Q: What does r²SCAN give for B3N2P(11-20) surface (P3m1, No. 156) (slab thickness = 5.5 Å) (remark: doubtful: it includes the strain energy of another functional's geometry)?
A: The surface energy γ is -0.28 J m⁻².